Computed values

DFT-HSE06 predicts that KAgO2 [Cmcm] has an enthalpy of formation of -0.6 eV atom⁻¹.
r²SCAN+rVV10 gives Co2PdSiO4 [Fmm2] (remark: doubtful: it includes the strain energy of another functional's geometry) an enthalpy of formation of -1.5 eV atom⁻¹.
DFT-r2SCAN gives ZrTa3C4 [C2/m] an enthalpy of formation of -0.8 eV atom⁻¹.
DFT-PBEsol gives Cd$_{2}$Hg$_{4}$Se$_{3}$S$_{3}$ [No. 1] an enthalpy of formation of -0.3 eV atom⁻¹.
rev-vdW-DF2 predicts that HfTiVS$_{6}$ [No. 156] has an enthalpy of formation of -1.4 eV atom⁻¹.
SevenNet-l3i5 (machine-learned potential) gives Re$_{3}$P [No. 82] an enthalpy of formation of -0.1 eV atom⁻¹.
DFT-r2SCAN predicts that VTaSiC3 [P3m1] has an enthalpy of formation of 0.0 eV atom⁻¹.
MACE-MPA-0 (machine-learned potential) predicts that YFeCd$_{5}$ [No. 123] (remark: not the ground state) has an enthalpy of formation of 0.0 eV atom⁻¹.